Simulation summary

VW (Pm-3m, No. 221); PBEsol; density of electronic states g(E) within roughly 0.2 eV on either side of the Fermi level 0.793 states/eV per atom; mean magnitude of the group velocity on the Fermi surface 5.930 10⁵ m/s; Hill shear modulus 72.12 GPa; Hill Young's modulus E_H 198.4 GPa; energy per atom referenced to the Cmmm structure -13.70 meV atom⁻¹; isotropic Poisson ratio (VRH) 0.376
Nb3B4 (Immm), +2% biaxial strain in the (100) plane, other dimensions held; LAK; density of electronic states g(E) within roughly 0.2 eV on either side of the Fermi level 0.293 states/eV per atom
CaRuC (P4/nmm), at 3 GPa; PBEsol+DMFT; maximum dynamically screened moment of a d shell in the paramagnetic state 0.053 μ_B; largest instantaneous d-shell magnetic moment 1.484 μ_B; quasi-particle mass in units of the bare band mass 1.049
Co2Ag3Al3 (P4/mmm), at 5 GPa; r2SCAN+rVV10; density of electronic states g(E) within roughly 0.2 eV on either side of the Fermi level 0.349 states/eV per atom; spin polarization near E_F -15.41 %; maximum local spin moment 1.141 μ_B
Hf8Si (I4/mmm, No. 139); r²SCAN; density of electronic states g(E) within roughly 0.2 eV on either side of the Fermi level 0.882 states/eV per atom; Hill shear modulus 52.41 GPa; Hill Young's modulus E_H 135.7 GPa; second-order elastic constant C11 186.5 GPa; second-order elastic constant C12 62.07 GPa; second-order elastic constant C13 84.91 GPa
FeAg3 (Pm-3m); WC (remark: not the ground state); ΔH_f 0.39 eV per atom
Cs2GeBr4 (I4/mmm, No. 139); PET-MAD-S 1.6 (machine-learned potential); bulk modulus B_0 16 GPa
VWB4 (Pmmm, No. 47), -1% uniaxial strain along [100]; PET-MAD-S 1.6 (machine-learned potential); volume per atom 8.2 A^3/atom